We ran DFT-PBE on a (110)-oriented surface of lanthanum iridium phosphide (LaIrP) (I41md, tetragonal) (7.3 Å thick layer) and found that its work function Φ is 3.43 eV.
When a (100)-oriented surface of intermetallic Hf2Al3 (Fdd2, orthorhombic) (9.5 Å thick layer) is calculated with DFT (LDA), the work function Φ is 4.15 eV.
When a freestanding sheet of molybdenum selenide (MoSe2) (P21/m, monoclinic) (thickness of 3 layers) is calculated with PBE+D3(BJ), the work function Φ is 5.08 eV. Experiment gives MoSe2 (phase not stated) a work function of 4.3 eV (n-type, exfoliated monolayer on graphene/SiC, Kelvin probe microscopy).
We ran DFT-PBEsol on a (0001)-oriented surface of rhombohedral Sb (R-3m, rhombohedral) (11.0 Å thick layer) and found that its work function Φ is 4.45 eV. As measured, Sb (R-3m) has a work function of 4.7 eV.
When a Fe-for-W substitution in a sheet of VWS2Se2 (Fe doping level: 16.7%) is calculated with DFT-r2SCAN (remark: doubtful), the work function Φ is 5.83 eV.
We ran DFT-PBE on a (010)-oriented surface of intermetallic TaNbGa6 (C2/m, monoclinic) (9.6 Å thick layer) and found that its work function Φ is 4.31 eV.
When a (010)-oriented surface of hafnium iron silicide (HfFeSi) (Pnma, orthorhombic) (7.9 Å thick layer) is calculated with DFT-r2SCAN (remark: doubtful), the work function Φ is 4.46 eV.
We ran DFT (LDA) on the (111) surface of Ag (Fm-3m) (7.2 Å film) and found that its work function Φ is 4.98 eV. Experiment gives it a work function of 4.42 eV (single crystal, (111) face).
When a sheet of TaSe2 is calculated with DFT-PBE, the work function Φ is 4.71 eV.
When a (110)-oriented surface of ruthenium cobalt silicide (Ru2Co3Si5) (P4/mmm, tetragonal) (6.1 Å thick layer) is calculated with DFT-PBE, the work function Φ is 4.74 eV.
We ran DFT-PBE on the (100) surface of rammelsbergite (NiAs2) (Pnnm) (11.8 Å film) and found that its work function Φ is 4.72 eV.
When a (110)-oriented surface of B2 TiZn (8.8 Å thick layer) is calculated with DFT-PBEsol, the work function Φ is 4.64 eV.
We ran DFT-PBE on a (100) film of WMo (about 8 Å thick, with Re for the outermost Mo) and found that its work function Φ is 4.20 eV.
We ran rev-vdW-DF2 on the (010) surface of TaW (P2/m) (11.3 Å film) and found that its work function Φ is 4.97 eV.
We ran DFT-PBEsol on a (11-20)-oriented surface of zirconium tungsten carbide (ZrWC2) (P-6m2, hexagonal) (7.6 Å thick layer) and found that its work function Φ is 3.45 eV.
We ran PW91 on a (010)-oriented surface of Ga (Cmce, orthorhombic) (15.3 Å thick layer) and found that its work function Φ is 4.63 eV. As measured, Ga (Cmce) has a work function of 4.36 eV.
We ran DFT-PBEsol on the (010) surface of orthorhombic PdS2 (Pbca) (11.2 Å film) (remark: doubtful) and found that its work function Φ is 4.80 eV.
We ran DFT-r2SCAN on a thin (110)-oriented layer of intermetallic CoFe (approximately 8 Å thick) and found that its work function Φ is 4.90 eV.
When the (10-10) surface of alpha-NiS (P63/mmc) (5.9 Å film) is calculated with DFT-PBEsol, the work function Φ is 5.41 eV.
We ran DFT-PBEsol on a (110)-oriented surface of hafnium titanium carbide (HfTiC2) (P4/mmm, tetragonal) (8.9 Å thick layer) and found that its work function Φ is 4.11 eV.
We ran DFT-PBEsol on the (001) surface of Pt2Mo-type VNi2 (Immm) (3.8 Å film) and found that its work function Φ is 5.06 eV.
We ran SCAN on a (100)-oriented surface of niobium arsenide (NbAs) (I41md, tetragonal) (6.9 Å thick layer) and found that its work function Φ is 4.67 eV.
When a (010)-oriented surface of hafnium titanium nitride (HfTi3N2) (Amm2, orthorhombic) (10.4 Å thick layer) is calculated with DFT-PBEsol, the work function Φ is 3.65 eV.
When a freestanding sheet of tin copper oxide (SnCuO2) (Cm, monoclinic) (thickness of 2 layers) is calculated with r²SCAN+rVV10, the work function Φ is 4.78 eV.
When a (010)-oriented surface of orthorhombic Cu2GeSe3 (17.8 Å thick layer) is calculated with r²SCAN+rVV10, the work function Φ is 4.96 eV.
When the (110) surface of L10 NiFe (P4/mmm) (5.2 Å film) is calculated with DFT-PBEsol, the work function Φ is 4.78 eV.
We ran DFT-PBE on a (11-20)-oriented surface of molybdenum nitride (MoN) (P63/mmc, hexagonal) (7.0 Å thick layer) and found that its work function Φ is 4.30 eV. In experiments on MoN (phase not stated), the work function is 5.33 eV (capacitor top electrode material).
We ran DFT-PBE on a (100)-oriented surface of alpha-LaC2 (7.8 Å thick layer) and found that its work function Φ is 2.67 eV.
We ran DFT-PBE on a (110)-oriented surface of intermetallic MnCo3 (Pmmm, orthorhombic) (4.0 Å thick layer) (remark: doubtful: the cells may differ in a second way, such as a distortion that only some of them made, so their differences needn't come from the stated change) and found that its work function Φ is 4.39 eV.
When a (001)-oriented surface of sodium iridium oxide (Na4IrO4) (I4/m, tetragonal) (4.7 Å thick layer) is calculated with DFT-PBE, the work function Φ is 3.06 eV.
We ran DFT-PBEsol on a (010)-oriented surface of hafnium cobalt nickel silicide (HfCoNiSi2) (C2/m, monoclinic) (7.4 Å thick layer) and found that its work function Φ is 4.71 eV.
We ran DFT-PBEsol on a (11-20)-oriented surface of intermetallic RhCo (P-6m2, hexagonal) (7.9 Å thick layer) and found that its work function Φ is 4.53 eV.